Q: What does transition-state theory on r2SCAN+rVV10 give for a single Ru adatom on Cu(111) under 3% of biaxial tension (remark: not checked against measurements; only a scale, as the barrier is under 3 kT)?
A: The Γ<sub>hop</sub> per path in the easiest direction at 25 °C is 6.4e+11 s⁻¹, the Γ<sub>hop</sub> per path in the easiest direction at 100 °C is 7.9e+11 s⁻¹, the Γ<sub>hop</sub> per path in the easiest direction at 250 °C is 1e+12 s⁻¹ and the Γ<sub>hop</sub> per path in the easiest direction at 400 °C is 1.2e+12 s⁻¹.

Task: estimate the transition-state theory on r2SCAN+rVV10 with RPBE's prefactor result for a lone Co adatom on an Bi-doped Co(0001) surface (1/4 of top-layer sites substituted) (remark: not checked against measurements; the adatom is metastable, as it's lower once it enters or rearranges the surface; the added element's arrangement is assumed).
Answer: Γ<sub>hop</sub> per path in the easiest direction at 25 °C 25000 s⁻¹, Γ<sub>hop</sub> per path in the easiest direction at 100 °C 1e+06 s⁻¹, Γ<sub>hop</sub> per path in the easiest direction at 250 °C 6.8e+07 s⁻¹ and Γ<sub>hop</sub> per path in the easiest direction at 400 °C 7e+08 s⁻¹